DFT results

Compound, System, Functional, Remark, Harmonic frequency ω of the band's lowest-frequency mode [cm-1], Harmonic vibrational frequency of the band's highest mode [cm-1], Harmonic wavenumber ν̃ probed by a surface-normal electric field [cm-1], Harmonic vibrational wavenumber for polarisation in the surface plane [cm-1]
"hydroxylated α-cristobalite SiO2(101) (single silanols, 4.9 OH/nm²)", "band of the twist of CH2 bonded to C and N (mixed with the rock of CH3 bonded to C; wag of CH2 bonded to C and N; 6 modes per cell) at the reacting site after the step O-H* + Hf(NEt2)4 → O-Hf(NEt2)3* + HNEt2, cell covering 1.6 square nanometres", r2SCAN+rVV10, such values missed their lab check in r2SCAN+rVV10; the product may have lower forms, 1290, 1355, 1314, 1322